r²SCAN gives the (100) surface of Al2SnTe (I-42d) a surface energy σ of 0.6 J/m^2.